At the r2SCAN+rVV10 level, Ru(0001) surface shows a d-band centre of top-layer Ru relative to the Fermi level of -1.57 eV.
According to rev-vdW-DF2, bare RuAl(110) has a d-band centre of top-layer Ru relative to the Fermi level of -0.86 eV.